With ωB97M-V/SMD//B3LYP-D4, we obtain for the second intermediate in the aqueous cleavage of the Sc-O bond of Sc(OH)2(H2O)-OSi(OH)3 (a cluster model of a silicate of Sc) by HF with H3O⁺ (3 further explicit waters, etchant at 1 mol/L, its parts already together, a path on which the metal first binds the new group; at this point: with the bond whole and a new group other than water on the metal) a Sc-O Wiberg bond order (bond to the leaving group) of 0.25, an intrinsic atomic orbital charge on the central Sc of 1.43 e, an intrinsic atomic orbital charge on the leaving O of -0.87 e and a Sc-F Wiberg bond order (new bond) of 0.70. Calculations on the first transition state in the aqueous cleavage of the Sc-O bond of Sc(OH)2(H2O)-OSi(OH)3 (a cluster model of a silicate of Sc) by HCl (3 further explicit waters, etchant at 1 mol/L, its parts already together, a path on which the metal first binds the new group; at this point: Sc-Cl forms) with ωB97M-V/SMD//B3LYP-D4 yield a Sc-O Wiberg bond order (bond to the leaving group) of 0.68, an intrinsic atomic orbital charge on the central Sc of 1.38 e, an intrinsic atomic orbital charge on the leaving O of -1.00 e and a Sc-Cl Wiberg bond order (forming bond) of 0.13.